Calculated properties

The (110) surface of CrMn2Ni (space group P4/mmm) (6.1 Å film) was studied in r2SCAN meta-GGA (remark: doubtful), where its density of states within about 0.2 eV of the Fermi level equals 0.552 states/eV per atom, its spin polarisation near the Fermi level equals -33.16 % and its largest spin moment on one atom equals 3.574 μB.
Within HSE06 hybrid DFT, the (100) surface of SrIr2Si2 (space group I4/mmm) (4.1 Å film) is found to have a computed band gap of 0.0 eV.
Within HSE06 hybrid DFT, WTa2C3 (110) (space group I4/mmm, no. 139) (8.8-Å-thick slab) (remark: doubtful: it includes the strain energy of another functional's geometry) is found to have a surface energy of 1.6 J/m2.
Within OFR2, an atomically thin sheet of ordered GeS0.25Se0.5Te0.25 (space group Pm, no. 6) (layer count 3) (remark: doubtful) is found to have an ionization energy of 4.5 eV.